Computed values

compound & symmetry & system & method & remark & result & observed \\
\hline
Re2TaTi & Pmmm & - & HSE06 & - & density of states within about 0.2 eV of the Fermi level 0.397 states/eV per atom; mean Fermi velocity 6.816 10⁵ m/s; shear modulus (Hill average) 119.7 GPa; Young's modulus (Hill average) 313.9 GPa; Poisson's ratio (Hill average) 0.312; longitudinal speed of sound in a polycrystal 5.211 km/s & - \\
La2Pd2Sn & Immm & - & r²SCAN & - & density of states within about 0.2 eV of the Fermi level 0.336 states/eV per atom; Drude plasma energy (mean over directions) 2.390 eV; resistivity times mean free path, ρλ (mean over directions) 39.55 10⁻¹⁶ Ω m² & - \\
AgAl2Ba & R-3m & - & LDA & - & density of states within about 0.2 eV of the Fermi level 0.818 states/eV per atom; mean Fermi velocity 4.107 10⁵ m/s & - \\
CuMg2Sc2 & I4/mmm & uniaxial strain ∥ [100]: -1% & r2SCAN+rVV10 & - & density of states within about 0.2 eV of the Fermi level 0.655 states/eV per atom & - \\
Cu2SnTe3 & Imm2 & +1% (010) biaxial strain & GGA-PBEsol & - & density of states within about 0.2 eV of the Fermi level 0.156 states/eV per atom; energy relative to the unstrained cell 1.664 meV/atom; mean in-plane stress, positive in tension 0.941 GPa & - \\
CoGaGeRu & F-43m & - & AM05 & - & density of states within about 0.2 eV of the Fermi level 0.464 states/eV per atom; mean Fermi velocity 3.097 10⁵ m/s; Drude plasma energy (mean over directions) 4.359 eV; resistivity times mean free path, ρλ (mean over directions) 16.79 10⁻¹⁶ Ω m² & - \\
CrZr5 & P4/mmm & - & GGA-PBEsol & - & density of states within about 0.2 eV of the Fermi level 1.385 states/eV per atom; spin polarisation near the Fermi level -14.77 %; shear modulus (Hill average) 31.88 GPa; Young's modulus (Hill average) 86.78 GPa; elastic constant C11 167.0 GPa; elastic constant C12 71.37 GPa & - \\
VTe2 (vanadium ditelluride) & P-6m2 & in the MoTe2 lattice & vdW-DF-cx & - & density of states within about 0.2 eV of the Fermi level 0.434 states/eV per atom; spin polarisation near the Fermi level 2.81 %; largest spin moment on one atom 0.902 μB & - \\
Ca2RuIrGaSi & Pmm2 & +2.25% shear strain between [010] and [100] & HSE06 & - & density of states within about 0.2 eV of the Fermi level 0.177 states/eV per atom; energy relative to the unstrained cell 2.638 meV/atom; shear stress 1.804 GPa & - \\
alpha-yttrium dicarbide & - & uniaxial strain ∥ [110]: -2% & GGA-PBEsol & - & density of states within about 0.2 eV of the Fermi level 0.252 states/eV per atom; mean Fermi velocity 9.334 10⁵ m/s; energy relative to the unstrained cell 3.999 meV/atom; uniaxial stress, positive in tension -4.939 GPa & - \\
FeS (iron(II) sulfide) & P4/nmm & uniaxial strain ∥ [100]: +1% & HSE06+D3(BJ) & - & density of states within about 0.2 eV of the Fermi level 0.279 states/eV per atom; mean Fermi velocity 4.907 10⁵ m/s; energy relative to the unstrained cell 0.391 meV/atom; uniaxial stress, positive in tension 0.629 GPa & - \\
Fe2O5 & C2/m & in the Ru2O5 lattice & HSE06 & - & density of states within about 0.2 eV of the Fermi level 0.078 states/eV per atom; spin polarisation near the Fermi level 88.82 %; largest spin moment on one atom 3.389 μB & - \\
C2CuLa & Amm2 & - & BEEF-vdW & - & density of states within about 0.2 eV of the Fermi level 0.308 states/eV per atom; mean Fermi velocity 3.893 10⁵ m/s; Drude plasma energy (mean over directions) 3.284 eV; resistivity times mean free path, ρλ (mean over directions) 21.95 10⁻¹⁶ Ω m² & - \\
TiZnZr & P4/nmm & - & r²SCAN & - & density of states within about 0.2 eV of the Fermi level 1.024 states/eV per atom; Drude plasma energy (mean over directions) 3.699 eV; Drude plasma energy (in the basal plane) 4.119 eV; Drude plasma energy (along c) 2.667 eV; resistivity times mean free path, ρλ (mean over directions) 11.33 10⁻¹⁶ Ω m²; resistivity times mean free path, ρλ (in the basal plane) 9.212 10⁻¹⁶ Ω m² & - \\
AuTi5 & Cmmm & - & r²SCAN & - & density of states within about 0.2 eV of the Fermi level 1.333 states/eV per atom & - \\
CuGaMg4 & I422 & +3% (100) biaxial strain & r²SCAN & - & density of states within about 0.2 eV of the Fermi level 0.327 states/eV per atom; energy relative to the unstrained cell 5.531 meV/atom; mean in-plane stress, positive in tension 1.695 GPa & - \\
Ag2InLa3 & P4/mmm & in the Mg2La3In lattice & r2SCAN+rVV10 & doubtful: the average over energy may be far from the value at the Fermi level itself, and can even change the other way & density of states within about 0.2 eV of the Fermi level 1.021 states/eV per atom & - \\
Zn2SeTe & R-3m & - & LDA & - & density of states within about 0.2 eV of the Fermi level 0.363 states/eV per atom & - \\
RuPt & P4/mmm & +2.25% shear strain between [100] and [001] & rSCAN & - & density of states within about 0.2 eV of the Fermi level 1.349 states/eV per atom; mean Fermi velocity 5.025 10⁵ m/s & - \\
Al7Cu & P4/mmm & in the AgAl7 lattice & GGA-PBEsol & doubtful & density of states within about 0.2 eV of the Fermi level 0.376 states/eV per atom & - \\
CaCo2SiSn & I4mm & - & HISS & - & density of states within about 0.2 eV of the Fermi level 0.207 states/eV per atom & - \\
TaNiCu2 & P4/mmm & on the lattice of TaNiAl2 & rev-vdW-DF2 & - & density of states within about 0.2 eV of the Fermi level 0.791 states/eV per atom; mean Fermi velocity 3.397 10⁵ m/s & - \\
ordered MoAs0.5P0.5 & Pmn2_1 & - & AM05 & - & density of states within about 0.2 eV of the Fermi level 0.527 states/eV per atom & - \\
TiAl3-type Pt3V & - & - & SOGGA11 & - & density of states within about 0.2 eV of the Fermi level 1.002 states/eV per atom; mean Fermi velocity 2.872 10⁵ m/s; largest spin moment on one atom 0.000 μB & Pt3V (phase not stated): ordered moment = 1 μB (for V, 1.7 K, atomically ordered) \\
As3In4N & P3m1 & P = 6 GPa & HSE06 & - & density of states within about 0.2 eV of the Fermi level 0.049 states/eV per atom & - \\
Au2RhSc & P4/mmm & uniaxial ε_[110] = +3%, ε⊥ = 0 & MS2 & - & density of states within about 0.2 eV of the Fermi level 0.144 states/eV per atom; energy relative to the unstrained cell 9.023 meV/atom; uniaxial stress, positive in tension 6.079 GPa & - \\
Hf2CN & I41/amd & - & TM & - & density of states within about 0.2 eV of the Fermi level 0.212 states/eV per atom & - \\
ordered LaAgZn0.5Hg0.5Ga2 & C222 & - & rVV10+U & - & density of states within about 0.2 eV of the Fermi level 0.407 states/eV per atom & - \\
AlLa & I4/mmm & - & LDA+SOC & - & density of states within about 0.2 eV of the Fermi level 1.014 states/eV per atom & - \\
AlCu4Ti & F-43m & - & r²SCAN & - & density of states within about 0.2 eV of the Fermi level 0.851 states/eV per atom; Drude plasma energy (mean over directions) 3.255 eV; resistivity times mean free path, ρλ (mean over directions) 12.98 10⁻¹⁶ Ω m² & - \\
full-Heusler Co2MnSn & - & - & PBEsol+SOC & - & density of states within about 0.2 eV of the Fermi level 0.333 states/eV per atom; largest spin moment on one atom 3.168 μB; largest orbital moment on one atom, in size 0.034 μB & ordered moment = 3.6 μB (L2_1, for Mn) \\
AuRuZnZr & Pmmm & in the ZrRuRhZn lattice & r²SCAN & - & density of states within about 0.2 eV of the Fermi level 0.716 states/eV per atom; mean Fermi velocity 3.450 10⁵ m/s; Drude plasma energy (mean over directions) 4.812 eV; resistivity times mean free path, ρλ (mean over directions) 9.986 10⁻¹⁶ Ω m² & - \\